Computed values

Ga3AlP3As (Cm), +3% biaxial strain in the (010) plane / MACE-MPA-0 (machine-learned potential) / strain-induced change in total energy: 18.86 meV atom⁻¹ / mean biaxial stress (tension positive): 4.527 GPa
ZrBr4 (P2/c), -3% biaxial strain in the (001) plane / r2SCAN+D3(BJ) / strain-induced change in total energy: 5.302 meV atom⁻¹ / mean biaxial stress (tension positive): -0.800 GPa
NiCoSi4 (R-3m, No. 166), +1% uniaxial deformation along [1-100] / SevenNet-0 (machine-learned potential) / strain-induced change in total energy: 0.217 meV atom⁻¹ / applied uniaxial stress (σ > 0 for tension): 0.519 GPa
SnTiBa2O6 (P4/mmm, No. 123), +2.4% uniaxial deformation along [001], cell otherwise fixed / PBE / strain-induced change in total energy: 5.495 meV atom⁻¹ / applied uniaxial stress (σ > 0 for tension): 5.478 GPa
SiO2 (P6_222, No. 180), +2.4% biaxial strain in (0001), no Poisson relaxation / SevenNet-0 (machine-learned potential) / strain-induced change in total energy: 13.73 meV atom⁻¹ / mean biaxial stress (tension positive): 6.346 GPa
Al6N3PAs2 (Cm, No. 8), -3% uniaxial deformation along [001] / revPBE+D3(BJ) / strain-induced change in total energy: 4.610 meV atom⁻¹ / applied uniaxial stress (σ > 0 for tension): -3.367 GPa
ordered Ga0.25Al0.75N (R-3m, No. 166), biaxially strained by -1.5% in the (11-20) plane / PBE / strain-induced change in total energy: 7.912 meV atom⁻¹ / mean biaxial stress (tension positive): -9.712 GPa
ordered HgS0.5Se0.5 (P3m1, No. 156), -3% biaxial strain in (0001), no Poisson relaxation / Stillinger-Weber (force field) / strain-induced change in total energy: 21.36 meV atom⁻¹ / mean biaxial stress (tension positive): -4.515 GPa
AlCuTe2 (P3m1, No. 156), biaxially strained by -2% in the (0001) plane / PET-OMAD-S (machine-learned potential) / strain-induced change in total energy: 8.016 meV atom⁻¹ / mean biaxial stress (tension positive): -2.362 GPa
GeSe2, atomically thin sheet, ε_biax = +3.2% in plane / r2SCAN / strain-induced change in total energy: 21.23 meV atom⁻¹ / average in-plane stress (tensile positive): 2.914 N/m
CdMn2ZnSe4 (Pm), +1.5% biaxial strain in the (100) plane / MACE-MPA-0 (machine-learned potential) / strain-induced change in total energy: 2.824 meV atom⁻¹ / mean biaxial stress (tension positive): 1.136 GPa
AlScO3 (C2/m, No. 12), -2.25% uniaxial deformation along [100], cell otherwise fixed / PBEsol / strain-induced change in total energy: 4.678 meV atom⁻¹ / applied uniaxial stress (σ > 0 for tension): -5.520 GPa